Relaxed structures from a DFT study of the reaction AlMe2* → AlMe* + Me* (further dissociation; following AlMe3 → AlMe2* + Me*; the grafted Al is bonded to two Si of the surface) on bare Si(100), with buckled dimers (p(2×2))

They can include metastable forms, forms that only their symmetry keeps from distorting, and reference structures, such as a clean host or a free molecule. Many lattices were held, and may come from another functional. Learned potentials proposed many of the starting structures, and made any amorphous part.

A slab (1 Al, 3 C, 25 H and 56 Si atoms), relaxed in r2SCAN+rVV10 with the first 32 atoms held:
85
Lattice="10.8715 0 0 0 10.8715 0 0 0 25" pbc="T T F"
H 0.814 0.797 6.007
H 6.227 0.815 6
H 1.92 1.904 6.007
H 7.338 1.927 6
H 3.515 3.532 6.007
H 8.969 3.509 6
H 4.622 4.638 6.007
H 10.08 4.62 6
H 6.25 6.233 6.007
H 0.791 6.251 6
H 7.356 7.339 6.007
H 1.903 7.362 6
H 3.533 8.945 6
H 8.951 8.968 6.007
H 4.644 10.056 6
H 10.057 10.074 6.007
Si 0 0 6.928
Si 5.436 0 6.928
Si 2.718 2.718 6.928
Si 8.154 2.718 6.928
Si 0 5.436 6.928
Si 5.436 5.436 6.928
Si 2.718 8.154 6.928
Si 8.154 8.154 6.928
Si 4.077 1.359 8.287
Si 9.513 1.359 8.287
Si 1.359 4.077 8.287
Si 6.795 4.077 8.287
Si 4.077 6.795 8.287
Si 9.513 6.795 8.287
Si 1.359 9.513 8.287
Si 6.795 9.513 8.287
Si 8.142 0.012 9.644
Si 5.478 2.676 9.635
Si 10.833 2.756 9.649
Si 8.167 5.423 9.646
Si 2.7 5.454 9.637
Si 0.045 8.109 9.637
Si 5.397 8.192 9.648
Si 2.731 10.858 9.646
Si 1.348 1.376 10.916
Si 4.095 4.063 10.879
Si 6.78 6.807 10.915
Si 9.534 9.49 10.894
Si 6.81 1.345 11.093
Si 9.493 4.093 11.101
Si 1.373 6.782 11.097
Si 4.06 9.532 11.1
Si 2.706 2.755 12.209
Si 5.402 5.451 12.213
Si 8.159 8.16 12.23
Si 10.867 10.865 12.228
Si 5.439 0.012 12.507
Si 8.142 2.716 12.506
Si 0.003 5.43 12.504
Si 2.727 8.152 12.504
Si 4.03 1.506 13.731
Si 1.431 3.981 13.732
Si 6.653 4.128 13.735
Si 4.179 6.73 13.737
Si 9.646 1.345 13.761
Si 9.524 6.946 13.756
Si 6.803 9.374 13.767
Si 1.209 9.502 13.754
Si 1.974 0.705 14.473
Si 7.447 6.187 14.477
Si 8.864 10.158 14.529
Si 4.832 3.324 15.042
Si 3.118 5.039 15.007
Si 0.454 2.308 15.127
Si 5.842 7.707 15.15
Si 10.458 8.568 15.223
H 6.148 2.012 16.704
H 10.518 5.059 16.737
C 5.372 2.78 16.763
Al 1.958 6.169 16.897
H 3.091 8.472 16.863
H 4.521 2.37 17.315
H 5.77 3.631 17.322
C 0.299 5.383 17.556
C 2.756 7.784 17.647
H 0.491 4.488 18.16
H 10.615 6.098 18.171
H 3.647 7.55 18.242
H 2.047 8.318 18.288

A slab (1 Al, 3 C, 25 H and 56 Si atoms), relaxed in r2SCAN+rVV10 with the first 32 atoms held:
85
Lattice="10.8715 0 0 0 10.8715 0 0 0 25" pbc="T T F"
H 0.814 0.797 6.007
H 6.227 0.815 6
H 1.92 1.904 6.007
H 7.338 1.927 6
H 3.515 3.532 6.007
H 8.969 3.509 6
H 4.622 4.638 6.007
H 10.08 4.62 6
H 6.25 6.233 6.007
H 0.791 6.251 6
H 7.356 7.339 6.007
H 1.903 7.362 6
H 3.533 8.945 6
H 8.951 8.968 6.007
H 4.644 10.056 6
H 10.057 10.074 6.007
Si 0 0 6.928
Si 5.436 0 6.928
Si 2.718 2.718 6.928
Si 8.154 2.718 6.928
Si 0 5.436 6.928
Si 5.436 5.436 6.928
Si 2.718 8.154 6.928
Si 8.154 8.154 6.928
Si 4.077 1.359 8.287
Si 9.513 1.359 8.287
Si 1.359 4.077 8.287
Si 6.795 4.077 8.287
Si 4.077 6.795 8.287
Si 9.513 6.795 8.287
Si 1.359 9.513 8.287
Si 6.795 9.513 8.287
Si 8.131 0.017 9.642
Si 5.467 2.683 9.635
Si 10.846 2.744 9.646
Si 8.168 5.424 9.649
Si 2.693 5.466 9.636
Si 0.036 8.121 9.638
Si 2.744 10.843 9.645
Si 5.401 8.188 9.65
Si 1.365 1.36 10.91
Si 4.083 4.077 10.878
Si 6.779 6.805 10.925
Si 9.52 9.501 10.896
Si 6.789 1.34 11.091
Si 9.505 4.083 11.087
Si 1.375 6.803 11.097
Si 4.071 9.516 11.113
Si 2.758 2.702 12.203
Si 5.404 5.442 12.219
Si 8.166 8.153 12.244
Si 0.042 10.822 12.219
Si 5.431 0.012 12.528
Si 8.135 2.718 12.477
Si 10.87 5.437 12.481
Si 2.72 8.157 12.531
Si 9.572 1.274 13.719
Si 1.498 4.047 13.685
Si 6.663 4.115 13.73
Si 4.184 6.722 13.747
Si 3.965 1.442 13.764
Si 9.534 6.935 13.767
Si 6.8 9.369 13.785
Si 1.276 9.589 13.78
Si 0.792 1.969 14.466
Si 7.457 6.172 14.485
Si 8.897 10.063 14.529
Si 4.877 3.238 15.021
Si 3.196 4.988 15.017
Si 2.319 0.389 15.124
Si 5.847 7.693 15.157
Si 10.536 8.542 15.203
H 10.507 4.798 16.321
H 6.148 1.923 16.707
C 5.403 2.723 16.756
Al 1.916 5.806 16.968
C 0.223 4.866 17.245
H 4.539 2.344 17.309
H 5.831 3.565 17.308
H 0.418 3.833 17.562
H 3.249 7.897 17.619
H 10.466 5.336 18.007
C 2.659 7.15 18.161
H 1.884 7.67 18.731
H 3.341 6.678 18.88

A slab (1 Al, 3 C, 25 H and 56 Si atoms), relaxed in r2SCAN+rVV10 with the first 32 atoms held:
85
Lattice="10.8715 0 0 0 10.8715 0 0 0 25" pbc="T T F"
H 0.814 0.797 6.007
H 6.227 0.815 6
H 1.92 1.904 6.007
H 7.338 1.927 6
H 3.515 3.532 6.007
H 8.969 3.509 6
H 4.622 4.638 6.007
H 10.08 4.62 6
H 6.25 6.233 6.007
H 0.791 6.251 6
H 7.356 7.339 6.007
H 1.903 7.362 6
H 3.533 8.945 6
H 8.951 8.968 6.007
H 4.644 10.056 6
H 10.057 10.074 6.007
Si 0 0 6.928
Si 5.436 0 6.928
Si 2.718 2.718 6.928
Si 8.154 2.718 6.928
Si 0 5.436 6.928
Si 5.436 5.436 6.928
Si 2.718 8.154 6.928
Si 8.154 8.154 6.928
Si 4.077 1.359 8.287
Si 9.513 1.359 8.287
Si 1.359 4.077 8.287
Si 6.795 4.077 8.287
Si 4.077 6.795 8.287
Si 9.513 6.795 8.287
Si 1.359 9.513 8.287
Si 6.795 9.513 8.287
Si 8.144 0.012 9.646
Si 5.478 2.677 9.642
Si 10.827 2.763 9.642
Si 2.705 5.445 9.646
Si 8.172 5.418 9.64
Si 0.04 8.112 9.642
Si 5.393 8.197 9.637
Si 2.727 10.863 9.644
Si 1.336 1.382 10.904
Si 4.097 4.058 10.907
Si 6.779 6.811 10.883
Si 9.529 9.491 10.908
Si 6.818 1.35 11.095
Si 9.496 4.093 11.104
Si 1.368 6.771 11.096
Si 4.058 9.53 11.091
Si 2.717 2.717 12.233
Si 5.468 5.416 12.205
Si 8.173 8.121 12.209
Si 0.002 10.87 12.232
Si 5.435 0.006 12.488
Si 8.147 2.726 12.516
Si 10.863 5.442 12.518
Si 2.712 8.153 12.49
Si 4.203 6.75 13.698
Si 6.839 9.39 13.703
Si 9.664 1.365 13.764
Si 4.081 1.502 13.763
Si 1.353 3.927 13.766
Si 6.68 4.145 13.751
Si 9.447 6.911 13.756
Si 1.215 9.507 13.763
Si 2.023 0.694 14.496
Si 3.426 4.701 14.485
Si 8.892 10.164 14.486
Si 7.688 5.901 14.974
Si 5.974 7.617 15.004
Si 0.45 2.268 15.214
Si 5.026 3.166 15.17
Si 10.425 8.565 15.177
H 8.961 4.61 16.663
C 8.191 5.387 16.716
H 2.515 7.862 17.03
Al 4.979 8.486 17.07
H 5.507 0.092 17.251
H 7.337 4.98 17.264
H 8.602 6.235 17.271
H 3.443 6.504 17.637
C 3.358 7.596 17.684
H 6.854 10.04 17.888
C 5.76 10.085 17.861
H 3.069 7.87 18.703
H 5.401 10.283 18.875

A slab (1 Al, 3 C, 25 H and 56 Si atoms), relaxed in r2SCAN+rVV10 with the first 32 atoms held:
85
Lattice="10.8715 0 0 0 10.8715 0 0 0 25" pbc="T T F"
H 0.814 0.798 6.007
H 6.227 0.815 6
H 1.92 1.904 6.007
H 7.338 1.927 6
H 3.515 3.532 6.007
H 8.969 3.509 6
H 4.622 4.638 6.007
H 10.08 4.62 6
H 6.25 6.233 6.007
H 0.791 6.251 6
H 7.356 7.339 6.007
H 1.903 7.362 6
H 3.533 8.945 6
H 8.951 8.968 6.007
H 4.644 10.056 6
H 10.057 10.074 6.007
Si 0 0 6.928
Si 5.436 0 6.928
Si 2.718 2.718 6.928
Si 8.154 2.718 6.928
Si 0 5.436 6.928
Si 5.436 5.436 6.928
Si 2.718 8.154 6.928
Si 8.154 8.154 6.928
Si 4.077 1.359 8.287
Si 9.513 1.359 8.287
Si 1.359 4.077 8.287
Si 6.795 4.077 8.287
Si 4.077 6.795 8.287
Si 9.513 6.795 8.287
Si 1.359 9.513 8.287
Si 6.795 9.513 8.287
Si 8.143 0.001 9.648
Si 5.478 2.666 9.631
Si 10.84 2.758 9.645
Si 8.188 5.42 9.639
Si 2.698 5.454 9.637
Si 0.03 8.112 9.647
Si 5.394 8.196 9.638
Si 2.723 0.003 9.651
Si 1.345 1.396 10.936
Si 4.076 4.037 10.872
Si 6.79 6.808 10.879
Si 9.513 9.477 10.931
Si 6.814 1.337 11.088
Si 9.525 4.103 11.101
Si 1.367 6.783 11.095
Si 4.053 9.533 11.086
Si 5.43 5.424 12.131
Si 10.861 10.87 12.232
Si 2.684 2.787 12.264
Si 8.104 8.145 12.272
Si 5.417 0.011 12.494
Si 8.177 2.71 12.469
Si 0.031 5.432 12.539
Si 2.714 8.159 12.485
Si 4.172 6.675 13.61
Si 4.033 1.505 13.726
Si 6.684 4.109 13.655
Si 9.663 1.373 13.759
Si 9.537 6.946 13.782
Si 6.752 9.399 13.799
Si 1.211 9.524 13.753
Si 1.465 4.032 13.853
Si 1.979 0.725 14.494
Si 7.49 6.127 14.459
Si 8.832 10.197 14.497
Si 4.896 3.315 14.986
Si 3.25 5.065 15.071
Si 5.803 7.626 15.07
Si 0.446 2.317 15.18
Si 10.412 8.636 15.193
H 2.648 8.827 16.15
H 6.236 1.892 16.526
C 5.5 2.691 16.659
Al 4.023 6.747 16.869
C 2.855 8.311 17.093
H 4.661 2.294 17.237
H 5.96 3.496 17.236
H 1.889 8.05 17.54
H 3.348 9.031 17.758
H 5.935 5.543 18.16
C 4.952 5.954 18.407
H 4.365 5.149 18.863
H 5.11 6.722 19.174

A slab (1 Al, 3 C, 25 H and 56 Si atoms), relaxed in r2SCAN+rVV10 with the first 32 atoms held:
85
Lattice="10.8715 0 0 0 10.8715 0 0 0 27.5" pbc="T T F"
H 0.814 0.798 6.007
H 6.227 0.815 6
H 1.92 1.904 6.007
H 7.338 1.927 6
H 3.515 3.532 6.007
H 8.969 3.509 6
H 4.622 4.638 6.007
H 10.08 4.62 6
H 6.25 6.233 6.007
H 0.791 6.251 6
H 7.356 7.339 6.007
H 1.903 7.362 6
H 3.533 8.945 6
H 8.951 8.968 6.007
H 4.644 10.056 6
H 10.057 10.074 6.007
Si 0 0 6.928
Si 5.436 0 6.928
Si 2.718 2.718 6.928
Si 8.154 2.718 6.928
Si 0 5.436 6.928
Si 5.436 5.436 6.928
Si 2.718 8.154 6.928
Si 8.154 8.154 6.928
Si 4.077 1.359 8.287
Si 9.513 1.359 8.287
Si 1.359 4.077 8.287
Si 6.795 4.077 8.287
Si 4.077 6.795 8.287
Si 9.513 6.795 8.287
Si 1.359 9.513 8.287
Si 6.795 9.513 8.287
Si 8.119 0.023 9.644
Si 5.462 2.677 9.634
Si 10.86 2.733 9.645
Si 8.196 5.405 9.638
Si 2.687 5.471 9.635
Si 0.008 8.139 9.647
Si 5.408 8.185 9.64
Si 2.747 10.853 9.652
Si 1.374 1.368 10.935
Si 4.062 4.06 10.871
Si 6.808 6.792 10.881
Si 9.487 9.513 10.928
Si 6.779 1.344 11.098
Si 9.533 4.068 11.089
Si 1.353 6.816 11.081
Si 4.085 9.522 11.101
Si 5.437 5.422 12.143
Si 10.862 0.004 12.238
Si 2.723 2.747 12.257
Si 8.067 8.194 12.26
Si 5.421 0.006 12.541
Si 8.172 2.699 12.47
Si 0.028 5.431 12.49
Si 2.717 8.156 12.487
Si 4.174 6.67 13.62
Si 3.96 1.449 13.749
Si 6.678 4.082 13.674
Si 9.452 6.863 13.727
Si 9.508 1.216 13.764
Si 1.519 4.115 13.812
Si 6.843 9.453 13.835
Si 1.361 9.663 13.762
Si 0.696 2.04 14.494
Si 7.375 6.148 14.466
Si 10.14 8.953 14.504
Si 4.916 3.224 14.976
Si 2.278 0.486 15.128
Si 3.317 5.016 15.08
Si 5.751 7.709 15.077
Si 8.531 10.46 15.201
H 1.913 8.155 16.16
H 6.26 1.872 16.569
C 5.514 2.667 16.673
Al 3.958 6.731 16.866
C 2.494 8.02 17.078
H 5.957 3.493 17.232
H 4.674 2.273 17.253
H 2.822 9.009 17.413
H 1.807 7.624 17.837
H 5.893 5.574 18.168
C 4.947 6.058 18.421
H 4.348 5.341 18.995
H 5.183 6.898 19.086

A slab (1 Al, 3 C, 25 H and 56 Si atoms), relaxed in r2SCAN+rVV10 with the first 32 atoms held:
85
Lattice="10.8715 0 0 0 10.8715 0 0 0 27.5" pbc="T T F"
H 0.814 0.798 6.007
H 6.227 0.815 6
H 1.92 1.904 6.007
H 7.338 1.927 6
H 3.515 3.532 6.007
H 8.969 3.509 6
H 4.622 4.638 6.007
H 10.08 4.62 6
H 6.25 6.233 6.007
H 0.791 6.251 6
H 7.356 7.339 6.007
H 1.903 7.362 6
H 3.533 8.945 6
H 8.951 8.968 6.007
H 4.644 10.056 6
H 10.057 10.074 6.007
Si 0 0 6.928
Si 5.436 0 6.928
Si 2.718 2.718 6.928
Si 8.154 2.718 6.928
Si 0 5.436 6.928
Si 5.436 5.436 6.928
Si 2.718 8.154 6.928
Si 8.154 8.154 6.928
Si 4.077 1.359 8.287
Si 9.513 1.359 8.287
Si 1.359 4.077 8.287
Si 6.795 4.077 8.287
Si 4.077 6.795 8.287
Si 9.513 6.795 8.287
Si 1.359 9.513 8.287
Si 6.795 9.513 8.287
Si 8.124 0.013 9.645
Si 5.467 2.673 9.629
Si 10.864 2.731 9.65
Si 8.197 5.407 9.638
Si 2.689 5.471 9.63
Si 0.009 8.136 9.644
Si 5.4 8.192 9.641
Si 2.739 10.864 9.656
Si 4.058 4.05 10.86
Si 6.813 6.809 10.877
Si 9.501 9.51 10.936
Si 1.359 1.361 10.96
Si 6.784 1.338 11.088
Si 9.535 4.069 11.085
Si 1.356 6.812 11.074
Si 4.077 9.534 11.101
Si 5.455 5.405 12.109
Si 2.727 2.751 12.265
Si 8.071 8.194 12.266
Si 10.868 10.858 12.268
Si 5.428 0.01 12.538
Si 8.198 2.669 12.453
Si 0.016 5.448 12.485
Si 2.677 8.195 12.478
Si 4.167 6.695 13.537
Si 6.698 4.061 13.628
Si 9.511 6.95 13.71
Si 9.484 1.177 13.784
Si 3.962 1.447 13.759
Si 1.48 4.093 13.804
Si 6.917 9.529 13.829
Si 1.259 9.613 13.794
Si 7.496 6.082 14.397
Si 0.666 2.012 14.503
Si 5.864 7.672 14.927
Si 4.957 3.225 14.964
Si 3.335 5.007 15.001
Si 10.272 8.769 15.023
Si 2.262 0.466 15.088
Si 8.548 10.462 15.283
Al 4.033 6.903 16.41
H 6.307 1.94 16.596
H 0.589 7.248 16.621
C 5.557 2.734 16.681
C 10.756 8.08 16.713
H 6.007 3.58 17.207
H 9.867 7.725 17.243
H 4.723 2.354 17.276
H 0.349 8.865 17.317
H 2.876 8.984 17.29
C 3.245 8.063 17.759
H 2.422 7.608 18.316
H 4.029 8.359 18.464

A slab (1 Al, 3 C, 25 H and 56 Si atoms), relaxed in r2SCAN+rVV10 with the first 32 atoms held:
85
Lattice="10.8715 0 0 0 10.8715 0 0 0 27.5" pbc="T T F"
H 0.814 0.798 6.007
H 6.227 0.815 6
H 1.92 1.904 6.007
H 7.338 1.927 6
H 3.515 3.532 6.007
H 8.969 3.509 6
H 4.622 4.638 6.007
H 10.08 4.62 6
H 6.25 6.233 6.007
H 0.791 6.251 6
H 7.356 7.339 6.007
H 1.903 7.362 6
H 3.533 8.945 6
H 8.951 8.968 6.007
H 4.644 10.056 6
H 10.057 10.074 6.007
Si 0 0 6.928
Si 5.436 0 6.928
Si 2.718 2.718 6.928
Si 8.154 2.718 6.928
Si 0 5.436 6.928
Si 5.436 5.436 6.928
Si 2.718 8.154 6.928
Si 8.154 8.154 6.928
Si 4.077 1.359 8.287
Si 9.513 1.359 8.287
Si 1.359 4.077 8.287
Si 6.795 4.077 8.287
Si 4.077 6.795 8.287
Si 9.513 6.795 8.287
Si 1.359 9.513 8.287
Si 6.795 9.513 8.287
Si 8.142 0 9.648
Si 5.477 2.667 9.631
Si 10.842 2.758 9.645
Si 8.188 5.42 9.64
Si 2.697 5.455 9.635
Si 0.029 8.111 9.646
Si 5.395 8.197 9.638
Si 2.723 0.003 9.651
Si 1.349 1.398 10.938
Si 4.074 4.038 10.869
Si 6.79 6.809 10.88
Si 9.512 9.475 10.93
Si 6.812 1.336 11.087
Si 9.529 4.104 11.101
Si 1.367 6.783 11.094
Si 4.053 9.534 11.086
Si 5.427 5.422 12.127
Si 10.862 10.869 12.228
Si 2.691 2.786 12.27
Si 8.106 8.142 12.276
Si 5.419 0.011 12.496
Si 8.178 2.709 12.464
Si 0.036 5.432 12.541
Si 2.715 8.157 12.484
Si 6.687 4.111 13.647
Si 4.173 6.672 13.61
Si 4.043 1.507 13.734
Si 1.212 9.525 13.748
Si 9.662 1.369 13.752
Si 9.543 6.945 13.788
Si 6.75 9.397 13.803
Si 1.472 4.033 13.857
Si 1.986 0.724 14.492
Si 7.493 6.129 14.452
Si 8.831 10.192 14.492
Si 4.911 3.316 14.994
Si 3.26 5.063 15.078
Si 5.802 7.623 15.071
Si 0.45 2.309 15.169
Si 10.415 8.64 15.193
H 2.608 8.785 16.116
H 6.302 1.947 16.54
C 5.53 2.712 16.67
Al 4.024 6.75 16.879
C 2.846 8.31 17.073
H 4.705 2.278 17.242
H 5.95 3.537 17.25
H 1.895 8.051 17.55
H 3.339 9.064 17.699
H 5.937 5.592 18.212
C 4.946 5.993 18.441
H 4.365 5.191 18.91
H 5.084 6.782 19.191

A slab (1 Al, 3 C, 25 H and 56 Si atoms), relaxed in r2SCAN+rVV10 with the first 32 atoms held:
85
Lattice="10.8715 0 0 0 10.8715 0 0 0 27.5" pbc="T T F"
H 0.814 0.798 6.007
H 6.227 0.815 6
H 1.92 1.904 6.007
H 7.338 1.927 6
H 3.515 3.532 6.007
H 8.969 3.509 6
H 4.622 4.638 6.007
H 10.08 4.62 6
H 6.25 6.233 6.007
H 0.791 6.251 6
H 7.356 7.339 6.007
H 1.903 7.362 6
H 3.533 8.945 6
H 8.951 8.968 6.007
H 4.644 10.056 6
H 10.057 10.074 6.007
Si 0 0 6.928
Si 5.436 0 6.928
Si 2.718 2.718 6.928
Si 8.154 2.718 6.928
Si 0 5.436 6.928
Si 5.436 5.436 6.928
Si 2.718 8.154 6.928
Si 8.154 8.154 6.928
Si 4.077 1.359 8.287
Si 9.513 1.359 8.287
Si 1.359 4.077 8.287
Si 6.795 4.077 8.287
Si 4.077 6.795 8.287
Si 9.513 6.795 8.287
Si 1.359 9.513 8.287
Si 6.795 9.513 8.287
Si 2.725 0.004 9.648
Si 8.142 0.009 9.645
Si 5.475 2.668 9.636
Si 10.84 2.757 9.645
Si 8.19 5.415 9.639
Si 2.697 5.456 9.638
Si 0.021 8.118 9.647
Si 5.397 8.189 9.636
Si 1.353 1.398 10.935
Si 4.086 4.053 10.878
Si 6.8 6.81 10.878
Si 9.508 9.493 10.93
Si 6.813 1.337 11.094
Si 9.522 4.092 11.105
Si 1.349 6.777 11.089
Si 4.058 9.532 11.075
Si 5.495 5.379 12.14
Si 0.007 10.868 12.234
Si 2.698 2.787 12.257
Si 8.13 8.141 12.254
Si 8.17 2.704 12.488
Si 0.003 5.445 12.544
Si 2.708 8.159 12.456
Si 5.424 10.865 12.496
Si 4.192 6.67 13.54
Si 4.033 1.487 13.719
Si 6.733 4.145 13.701
Si 9.662 1.349 13.757
Si 1.428 4.008 13.831
Si 9.431 6.911 13.752
Si 6.77 9.379 13.799
Si 1.219 9.504 13.765
Si 1.982 0.711 14.497
Si 8.855 10.161 14.503
Si 4.948 3.272 14.968
Si 3.275 4.999 14.985
Si 7.672 5.897 14.955
Si 5.896 7.523 14.999
Si 10.403 8.576 15.148
Si 0.443 2.296 15.182
Al 3.873 7.001 16.295
H 6.237 1.971 16.657
C 5.417 2.693 16.702
H 8.907 4.567 16.655
C 8.206 5.408 16.696
H 2.903 9.276 16.941
H 4.56 2.213 17.183
H 8.713 6.249 17.178
H 5.731 3.532 17.328
H 7.355 5.12 17.316
H 1.738 8.002 17.349
C 2.8 8.257 17.33
H 3.167 8.27 18.364

A slab (1 Al, 3 C, 25 H and 56 Si atoms), relaxed in r2SCAN+rVV10 with the first 32 atoms held:
85
Lattice="10.8715 0 0 0 10.8715 0 0 0 27.5" pbc="T T F"
H 0.814 0.798 6.007
H 6.227 0.815 6
H 1.92 1.904 6.007
H 7.338 1.927 6
H 3.515 3.532 6.007
H 8.969 3.509 6
H 4.622 4.638 6.007
H 10.08 4.62 6
H 6.25 6.233 6.007
H 0.791 6.251 6
H 7.356 7.339 6.007
H 1.903 7.362 6
H 3.533 8.945 6
H 8.951 8.968 6.007
H 4.644 10.056 6
H 10.057 10.074 6.007
Si 0 0 6.928
Si 5.436 0 6.928
Si 2.718 2.718 6.928
Si 8.154 2.718 6.928
Si 0 5.436 6.928
Si 5.436 5.436 6.928
Si 2.718 8.154 6.928
Si 8.154 8.154 6.928
Si 4.077 1.359 8.287
Si 9.513 1.359 8.287
Si 1.359 4.077 8.287
Si 6.795 4.077 8.287
Si 4.077 6.795 8.287
Si 9.513 6.795 8.287
Si 1.359 9.513 8.287
Si 6.795 9.513 8.287
Si 2.725 0.004 9.647
Si 8.142 0.009 9.645
Si 5.475 2.668 9.635
Si 10.84 2.758 9.645
Si 8.19 5.416 9.639
Si 2.697 5.455 9.639
Si 0.021 8.118 9.647
Si 5.397 8.19 9.636
Si 1.354 1.4 10.933
Si 4.086 4.052 10.879
Si 6.8 6.811 10.877
Si 9.509 9.494 10.93
Si 6.813 1.337 11.093
Si 9.522 4.092 11.105
Si 1.349 6.776 11.089
Si 4.057 9.532 11.075
Si 5.495 5.381 12.139
Si 0.006 0.001 12.233
Si 2.697 2.788 12.26
Si 8.13 8.143 12.253
Si 8.169 2.706 12.486
Si 0.003 5.444 12.544
Si 2.707 8.158 12.456
Si 5.423 10.867 12.494
Si 4.19 6.669 13.541
Si 4.032 1.487 13.719
Si 6.732 4.146 13.7
Si 9.429 6.909 13.75
Si 9.661 1.352 13.756
Si 1.427 4.007 13.835
Si 6.767 9.381 13.798
Si 1.217 9.505 13.76
Si 1.981 0.708 14.497
Si 8.85 10.165 14.501
Si 4.948 3.273 14.968
Si 3.276 5.002 14.989
Si 7.671 5.898 14.953
Si 5.894 7.523 14.995
Si 10.398 8.578 15.142
Si 0.441 2.294 15.184
Al 3.89 6.992 16.32
H 6.227 1.946 16.642
C 5.424 2.688 16.698
H 8.914 4.578 16.654
C 8.209 5.414 16.695
H 1.946 8.583 16.819
H 4.562 2.227 17.19
H 8.711 6.259 17.174
H 5.766 3.518 17.319
H 7.359 5.122 17.316
C 2.81 8.216 17.385
H 3.398 9.077 17.716
H 2.411 7.709 18.27

A slab (1 Al, 3 C, 25 H and 56 Si atoms), relaxed in r2SCAN+rVV10 with the first 32 atoms held:
85
Lattice="10.8715 0 0 0 10.8715 0 0 0 27.5" pbc="T T F"
H 0.814 0.798 6.007
H 6.227 0.815 6
H 1.92 1.904 6.007
H 7.338 1.927 6
H 3.515 3.532 6.007
H 8.969 3.509 6
H 4.622 4.638 6.007
H 10.08 4.62 6
H 6.25 6.233 6.007
H 0.791 6.251 6
H 7.356 7.339 6.007
H 1.903 7.362 6
H 3.533 8.945 6
H 8.951 8.968 6.007
H 4.644 10.056 6
H 10.057 10.074 6.007
Si 0 0 6.928
Si 5.436 0 6.928
Si 2.718 2.718 6.928
Si 8.154 2.718 6.928
Si 0 5.436 6.928
Si 5.436 5.436 6.928
Si 2.718 8.154 6.928
Si 8.154 8.154 6.928
Si 4.077 1.359 8.287
Si 9.513 1.359 8.287
Si 1.359 4.077 8.287
Si 6.795 4.077 8.287
Si 4.077 6.795 8.287
Si 9.513 6.795 8.287
Si 1.359 9.513 8.287
Si 6.795 9.513 8.287
Si 2.725 0.003 9.648
Si 8.143 0.008 9.645
Si 5.475 2.668 9.636
Si 10.84 2.757 9.646
Si 8.19 5.415 9.639
Si 2.698 5.455 9.638
Si 0.022 8.118 9.647
Si 5.398 8.189 9.636
Si 1.354 1.398 10.934
Si 4.086 4.052 10.879
Si 6.8 6.809 10.878
Si 9.51 9.494 10.93
Si 6.814 1.336 11.093
Si 9.522 4.092 11.106
Si 1.35 6.776 11.088
Si 4.058 9.532 11.076
Si 5.496 5.379 12.141
Si 0.009 10.868 12.236
Si 2.697 2.786 12.258
Si 8.131 8.142 12.252
Si 8.17 2.704 12.487
Si 0.003 5.445 12.543
Si 2.708 8.157 12.456
Si 5.426 10.865 12.495
Si 4.193 6.67 13.541
Si 4.034 1.487 13.716
Si 6.734 4.144 13.702
Si 9.433 6.913 13.75
Si 9.663 1.35 13.757
Si 1.426 4.007 13.832
Si 6.773 9.379 13.798
Si 1.219 9.501 13.765
Si 1.984 0.707 14.495
Si 8.858 10.16 14.504
Si 4.946 3.273 14.968
Si 3.272 5 14.987
Si 7.676 5.898 14.951
Si 5.9 7.522 14.999
Si 0.444 2.294 15.181
Si 10.406 8.573 15.153
Al 3.875 7.005 16.292
H 8.974 4.616 16.634
H 6.229 1.965 16.656
C 5.408 2.687 16.701
C 8.217 5.405 16.689
H 2.861 9.284 16.83
H 4.549 2.203 17.174
H 8.658 6.264 17.201
H 5.717 3.521 17.335
H 7.379 5.04 17.286
C 2.818 8.295 17.302
H 1.768 8.014 17.411
H 3.254 8.401 18.303

A slab (1 Al, 3 C, 25 H and 56 Si atoms), relaxed in r2SCAN+rVV10 with the first 32 atoms held:
85
Lattice="10.8715 0 0 0 10.8715 0 0 0 27.5" pbc="T T F"
H 0.814 0.798 6.007
H 6.227 0.815 6
H 1.92 1.904 6.007
H 7.338 1.927 6
H 3.515 3.532 6.007
H 8.969 3.509 6
H 4.622 4.638 6.007
H 10.08 4.62 6
H 6.25 6.233 6.007
H 0.791 6.251 6
H 7.356 7.339 6.007
H 1.903 7.362 6
H 3.533 8.945 6
H 8.951 8.968 6.007
H 4.644 10.056 6
H 10.057 10.074 6.007
Si 0 0 6.928
Si 5.436 0 6.928
Si 2.718 2.718 6.928
Si 8.154 2.718 6.928
Si 0 5.436 6.928
Si 5.436 5.436 6.928
Si 2.718 8.154 6.928
Si 8.154 8.154 6.928
Si 4.077 1.359 8.287
Si 9.513 1.359 8.287
Si 1.359 4.077 8.287
Si 6.795 4.077 8.287
Si 4.077 6.795 8.287
Si 9.513 6.795 8.287
Si 1.359 9.513 8.287
Si 6.795 9.513 8.287
Si 2.725 0.003 9.647
Si 8.143 0.009 9.646
Si 5.476 2.668 9.636
Si 10.839 2.758 9.645
Si 8.19 5.415 9.638
Si 2.698 5.454 9.64
Si 0.022 8.118 9.647
Si 5.397 8.189 9.636
Si 1.351 1.397 10.932
Si 4.088 4.052 10.881
Si 6.799 6.809 10.877
Si 9.509 9.493 10.931
Si 6.814 1.337 11.094
Si 9.52 4.092 11.105
Si 1.35 6.776 11.089
Si 4.058 9.533 11.075
Si 5.495 5.381 12.144
Si 0.004 0 12.237
Si 2.692 2.788 12.255
Si 8.126 8.144 12.252
Si 8.168 2.707 12.489
Si 0 5.446 12.542
Si 2.706 8.161 12.455
Si 5.423 10.867 12.494
Si 4.19 6.674 13.541
Si 4.029 1.489 13.714
Si 6.731 4.146 13.706
Si 9.427 6.913 13.749
Si 9.662 1.355 13.76
Si 1.421 4.007 13.831
Si 6.768 9.382 13.797
Si 1.214 9.504 13.765
Si 1.976 0.712 14.491
Si 8.852 10.167 14.504
Si 4.941 3.273 14.966
Si 3.268 5.001 14.983
Si 7.669 5.902 14.956
Si 5.893 7.529 15.003
Si 10.398 8.577 15.148
Si 0.439 2.3 15.191
Al 3.857 7.012 16.283
H 6.18 1.915 16.644
C 5.403 2.683 16.697
H 8.922 4.588 16.653
C 8.211 5.42 16.696
H 2.804 9.281 16.792
H 4.528 2.255 17.194
H 8.709 6.268 17.176
H 5.776 3.506 17.311
H 7.365 5.122 17.319
C 2.766 8.294 17.269
H 1.718 7.997 17.355
H 3.177 8.411 18.279
